Crystal, Space group, System, Theory, Remark, Result
Hf3P, Cmcm, -, r²SCAN, -, DOS within ~0.4 eV of EF 0.575 states/eV per atom
manganese(II) fluorosulfate (MnS₂O₆F₂), P3̄, "sheet, layer count 2", HSE06+D3(BJ), -, conduction band minimum below the vacuum level 1.7 eV
HfSe(100) surface, I4₁md, 5.3 Å thick film, PET-MAD-S 1.6+D3(BJ) (machine-learned potential), -, surface energy 1.7 J/m2
MgS₂Sc, R3̄m, -, r²SCAN, -, a-axis length 3.639 Å; cell parameter along the c axis 18.51 Å; ρ 3.131 g cm⁻³; ⟨dNN⟩ 2.594 Å; separation of the closest pair of atoms 2.581 Å
In₂Pd₃Zn(101) surface, P4/mmm, 6.0 Å thick film, PET-MAD-S 1.6 (machine-learned potential), -, surface energy 1.3 J/m2
AuBi₆Pd(112̄0) surface, R3̄, 7.0 Å thick film, r²SCAN, -, ⟨dNN⟩ 2.821 Å; geometric slab thickness excluding atomic radii 6.665 Å; separation of the closest pair of atoms 2.756 Å
K2NiF4-type AgCs₂F₄(001) surface, I4/mmm, 14.4 Å thick film, optPBE-vdW, -, work function φ 4.4 eV
Cu₂Nb(101̄0) surface, P6/mmm, 11.0 Å thick film, HSE, doubtful: it includes the strain energy of another functional's geometry, surface energy 2.3 J/m2
F₁₂MnTa₂, -, "neutral F monovacancy (site 6 of 6) in a sheet, supercell of 30 atoms", r2SCAN+rVV10, -, total spin magnetic moment of the cell 11 μ_B; maximum spin magnetic moment on a single atom 4.409 μ_B
V2SnPt2Se10, Cm, "sheet, 2 layers", r2SCAN+D3(BJ), -, maximum spin magnetic moment on a single atom 1.473 μ_B
As₂K, C2/m, "substitutional Cs on the K site, sublattice concentration 1/12", SOGGA, -, calculated largest spacing between adjacent energy levels near the Fermi level 0.288 eV; calculated energy separation between the highest filled and lowest empty states 0.288 eV
AuLa₂Pd₄Sb₃, C222, "substitutional Li on the Pd site (site 2 of 3), sublattice concentration 1/12", TM, -, DOS within ~0.4 eV of EF 0.424 states/eV per atom
monoclinic Ga2S3, Cc, "Rh substituting for Ga (site 2 of 2), 1 in 12", WC, -, total spin magnetic moment of the cell 2 μ_B; maximum spin magnetic moment on a single atom 0.963 μ_B
Pb₂SrTe₃, P3̄m1, "neutral antisite Sr on the Pb sublattice, 24-atom supercell, referenced to the pure elements", r2SCAN+rVV10, -, defect formation enthalpy ΔHf -3.1 eV
TaRuAu, I4mm, "(110) surface, 9.3 Å film", LAK, -, work function φ 4.8 eV
V2CdBr6, C2/m, "sheet, 1 layer", HSE06+D3, not the ground state, ⟨dNN⟩ 2.666 Å; geometric thickness (center to center of the outermost atoms) 3.090 Å; a-axis length 3.877 Å; unit cell dimension b 20.24 Å
CsNa2SbSe4, I-42m, -, PBEsol+SOC, -, calculated largest spacing between adjacent energy levels near the Fermi level 1.643 eV; calculated energy separation between the highest filled and lowest empty states 1.643 eV
Ge₂Pd₆S, P31m, -, EV93, -, DOS within ~0.4 eV of EF 0.405 states/eV per atom
N₂TaY, R3̄m, "substitutional S on the N site, sublattice concentration 1/14", SOGGA11, -, DOS within ~0.4 eV of EF 0.340 states/eV per atom
AuNi₆Zn₅(001) surface, P2/m, 12.5 Å thick film, GGA-PBEsol, "doubtful: the cells may differ in a second way, such as a distortion that only some of them made, so their differences needn't come from the stated change", work function φ 4.8 eV
CaCl₂SSr, P2/m, -, r2SCAN+D3(BJ), -, enthalpy of formation -2.7 eV/atom
HfS₄W(100) surface, P2₁, 11.3 Å thick film, WC, doubtful: it includes the strain energy of another functional's geometry, surface energy 0.6 J/m2
MoS₆Se₂Ta₃, Imm2, -, optB88-vdW, -, DOS within ~0.4 eV of EF 0.546 states/eV per atom
Rb2MgCdF6, Fm-3m, "(110) surface, 11.9 Å film", BEEF-vdW, -, calculated bandgap 2.9 eV